Simulation summary

With MACE-MPA-0 (machine-learned potential), we obtain for ordered Ga2AsBr0.5Cl0.5 (Pm, #6) (remark: doubtful: it relaxed to a cell whose proportions differ from the given one's by over 8%) a shear modulus (Hill average) of 9.87 GPa, a Young's modulus (Hill average) of 25.20 GPa, a highest zone-centre vibration of the computed cell of 235.0 cm⁻¹, an energy of mixing from Ga2AsCl and Ga2AsBr in the Pmn21 structure of 1.586 meV/atom, a Poisson's ratio (Hill average) of 0.277 and a longitudinal speed of sound in a polycrystal of 2.909 km/s.
Calculations on PdPt3Ge4 (Pm) with SevenNet-0 (machine-learned potential) yield a shear modulus (Hill average) of 16.72 GPa, a Young's modulus (Hill average) of 48.01 GPa, a highest zone-centre vibration of the computed cell of 196.2 cm⁻¹ and an energy of mixing from PtGe and PdGe in the Pnma structure of -4.765 meV/atom.